First-principles data

Task: estimate the rev-vdW-DF2//r²SCAN+rVV10 result for the reaction Ga(C2H5)3(g) → Ga(C2H5)2* + C2H5* (dissociative adsorption; Ga(C2H5)2 goes to the Si rest atom and C2H5 to the Si adatom) at an adatom and the nearest rest atom (bare Si and bare Si) on clean Si(111)-2×2 adatom surface (surface supercell of 1.54 nm²) (remark: r2SCAN+rVV10 missed its lab check on barriers).
Answer: surface reaction barrier from the adsorbed reactant, E_act 0.25 eV, ΔE_TS with reactants at infinite separation as reference -1.08 eV and barrier for the reverse reaction 1.50 eV

Task: estimate the HISS result for an N vacancy near the interface of SiO2 on Si3N4 (model 2) (0.0 Å into the amorphous Si3N4 from interface 1) (remark: one site in one model; a metastable level in HSE06; the defect moves or rebonds away from this site; includes a wider rearrangement of the stack; its rebonding leaves an atom further out short of a bond; an unsure charge correction; the same calculation in HSE06 missed its lab check).
Answer: +3/+2 CTL referenced to the VBM of amorphous Si3N4 1.71 eV

Q: What does HSE06 on r²SCAN geometries give for a Ga atom (bonded to 4 O; 3.93 Å from the defect) at an O vacancy (charge +2; the missing O was bonded to 1 Ga and 2 Zn; nearest metals Zn at 1.8 Å, Ga at 1.9 Å, Zn at 2.2 Å, Ga at 3.1 Å and Zn at 3.4 Å) in gallium zinc oxide (amorphous, 1 Ga per 2 Zn) (remark: such values missed their lab check; a learned potential made the glass; includes a lasting rearrangement of the glass)?
A: The ⁷¹Ga quadrupolar coupling constant C_Q is 13.4 MHz.

Q: What does r²SCAN with semicore states give for the 28 In atoms in a-In–Ga–Zn–O with cation ratio In:Ga:Zn = 2:1:2 (no defects, quench #5) (remark: such values missed their lab check, which had only other elements; a learned potential made the glass)?
A: The overall mean magnitude of the ¹¹⁵In NMR quadrupolar coupling C_Q is 208 MHz, the mean absolute value of C_Q (e²qQ/h) for ¹¹⁵In in the 17 InO5 polyhedra is 233 MHz and the mean absolute value of C_Q (e²qQ/h) for ¹¹⁵In in the 9 InO6 polyhedra is 175 MHz.

Q: What does LAK on r²SCAN geometries give for an In atom (neighbours O at 2.06, 2.08 and 2.08 Å; nearest metal Zn at 3.07 Å; 1.89 Å from the defect) with the most spin in its sphere at an O vacancy with one H 3.6 Å away (charge 0; as H on metal; the missing O was bonded to 2 In and 2 Zn; the metals nearest to the vacant site are In at 1.9 Å, In at 2.2 Å, Zn at 2.3 Å, Zn at 2.5 Å and In at 3.5 Å) in a-In–Ga–Zn–O with cation ratio In:Ga:Zn = 1:1:4 (remark: a learned potential made the glass; it may ionize in a larger cell; this form is never the stable one in HSE06)?
A: The s-channel spin population in the atom's projector augmented-wave sphere is 0.081 electrons, the p-projected spin density integrated over the atomic PAW sphere is 0.077 electrons and the d-projected spin population within the atomic PAW sphere is 0.008 electrons.

Q: What does r2SCAN meta-GGA give for a pair made of a boron-on-carbon substitution and the hydrogen interstitial in 3C-silicon carbide [F-43m] (3C polytype, charge 0, C2v symmetry, atom: the defect's B, with 1 H and 4 Si as neighbours)?
A: The ω_E (stiffest axis, all other atoms clamped) is 978 cm-1, the middle principal Einstein frequency of the atom with the rest of the lattice held fixed is 799 cm-1 and the Einstein-oscillator wavenumber ν̃_E for one atom vibrating along its axis of smallest force constant in an otherwise rigid lattice is 614 cm-1.

Q: What does CCSD(T)//ωB97X-D3(BJ) give for the gas-phase ion-pair formation e⁻ + GeCl2(NMe2) → GeCl(NMe2)⁺ + Cl⁻ + e⁻ (remark: not checked against measurements)?
A: The thermochemical onset at 0 K is 6.89 eV.

Task: estimate the ωB97M-V/SMD//B3LYP-D4 result for the aqueous cleavage of the Si-O bond of SiF3-OAl(OH)3⁻ (a cluster model of a silicate of Al) by acid hydrolysis with H3O⁺ (3 further explicit waters, etchant at 1 mol/L, associative path) (remark: this method missed its lab check; includes the metal's uptake of water; the metal may hold too few waters; forms with a further bridge, which can be much lower, were left out).
Answer: ΔG(separated reactants → product complex) at 25 °C 7.1 kJ/mol